Simulation summary

Q: What does r2SCAN on HSE06 geometries give for the Mg_Al–Sc_Al complex in wurtzite AlN (space group No. 186) (charge 0, spin 1/2, about Cs symmetry, nucleus: Al with 4 N at 1.87 to 1.90 Å, 1.9 Å from the atom with the most spin) (remark: the isotropic part lacks core polarization)?
A: The ²⁷Al isotropic hyperfine coupling constant is -21.3 MHz and the axial part b of the aluminum-27 hyperfine interaction (A∥ = A_iso + 2b) is 0.55 MHz.